Simulation summary

At the r²SCAN level, AgBi$_{2}$Te$_{4}$ [C2/m] shows an enthalpy of formation of -0.16 eV atom⁻¹.

At the r²SCAN level, MgP$_{4}$Si$_{2}$Zn [I-4] shows an enthalpy of formation of -0.45 eV atom⁻¹.

According to GGA-PBEsol, SiTcV$_{2}$ [F-43m] has an enthalpy of formation of -0.42 eV atom⁻¹.

At the r²SCAN level, C$_{6}$LiN$_{2}$NaTi$_{7}$ [P3m1] (no spin) shows an enthalpy of formation of -0.98 eV atom⁻¹.

According to HSE, lanthanum(III) tungstate [C2/c] has an enthalpy of formation of -2.69 eV atom⁻¹. In experiments on it, the formation enthalpy is -4540 kJ/mol, or -2.768 eV/atom.

According to r²SCAN, B$_{2}$Fe$_{6}$Mn [Immm] has an enthalpy of formation of -0.04 eV atom⁻¹.

At the r²SCAN level, CaNiO$_{3}$ [P6$_{3}$22] shows an enthalpy of formation of -1.92 eV atom⁻¹.

According to r²SCAN, As$_{6}$Ca$_{8}$Cd$_{7}$Se$_{6}$ [Cm] has an enthalpy of formation of -1.31 eV atom⁻¹.

According to GGA-PBEsol, Be2BPN4 [I-4] has an enthalpy of formation of -1.17 eV atom⁻¹.

At the r²SCAN level, NaCa4Mg2ScS8 [C2/m] shows an enthalpy of formation of -2.13 eV atom⁻¹.

According to r2SCAN+U, O$_{5}$SbV [Cc] has an enthalpy of formation of -1.91 eV atom⁻¹.

At the r2SCAN+U level, Mo$_{3}$O$_{12}$Rh$_{2}$ [R-3] shows an enthalpy of formation of -1.62 eV atom⁻¹.

According to r²SCAN, AlF$_{15}$Mg$_{2}$OZn$_{5}$ [Pmm2] has an enthalpy of formation of -2.97 eV atom⁻¹.

According to r²SCAN, Ir6CdSn2B3 [P-62m] has an enthalpy of formation of -0.26 eV atom⁻¹.

According to r²SCAN, As$_{16}$Ca$_{7}$Mn$_{16}$Si [Cm] has an enthalpy of formation of -0.80 eV atom⁻¹.

At the HSE06+D3 level, luzonite-type As$_{4}$GaIn$_{3}$ [P-43m] shows an enthalpy of formation of -0.31 eV atom⁻¹.

At the GGA-PBEsol level, Pb4PtIr3O14 [R-3m] shows an enthalpy of formation of -1.01 eV atom⁻¹.

At the r²SCAN level, Cu$_{13}$S$_{5}$Se$_{2}$ [P2$_{1}$] shows an enthalpy of formation of -0.19 eV atom⁻¹.

According to r2SCAN+rVV10, HgTe$_{3}$Zn$_{2}$ [Cc] has an enthalpy of formation of -0.41 eV atom⁻¹.

According to r²SCAN, CuSbSc [P3m1] has an enthalpy of formation of -0.66 eV atom⁻¹.

At the HSE06+D3 level, FO$_{5}$PW [Cmcm] shows an enthalpy of formation of -2.18 eV atom⁻¹.

According to r2SCAN+rVV10, Mg$_{2}$SrTe$_{3}$ [Pnma] has an enthalpy of formation of -1.28 eV atom⁻¹.

According to HSE, Cr$_{2}$GaO$_{6}$Rh [R3] has an enthalpy of formation of -1.87 eV atom⁻¹.

At the rev-vdW-DF2 level, tantalum ditelluride [C2/m] shows an enthalpy of formation of -0.34 eV atom⁻¹.